Formula; Case; Functional; Remark; Result
a free-standing (110) film of 8 cation layers cut from monoclinic (P21/c) Hf0.5Zr0.5O2; Hf and Zr in alternate planes, with 1 × (O added as a peroxide) on each face per 38 Å² cell; HSE06 on r2SCAN+rVV10 geometries; "not checked against measurements; the k-mesh can miss a band edge"; "bulk-based electron affinity of the surface with the higher vacuum level 1.90 eV; bulk-based EA of the surface with the lower E_vac 1.82 eV"
a free-standing (010) film of 6 cation layers cut from brookite (Pbca) TiO2; indexed on a 9.2 × 5.4 × 5.1 Å cell, with 2 HF taken up on each face per 47 Å² cell; r2SCAN+rVV10; "not checked against measurements; sensitive to the arrangement of H; the k-mesh can miss a band edge"; "bulk-based electron affinity of the surface with the higher vacuum level 5.54 eV; bulk-based EA of the surface with the lower E_vac 5.16 eV"
(100)-cut slab of B1-GaN (Fm-3m) with 8 cationic layers and vacuum on both sides; 2×2 cell, with 3 H2O taken up on each face per 36 Å² cell; r2SCAN+rVV10; "not checked against measurements; it may have no barrier to the lower form; sensitive to the arrangement of H; only metastable; the k-mesh can miss a band edge"; electron affinity measured from the bulk E_C to the mean of the two surface vacuum levels 3.70 eV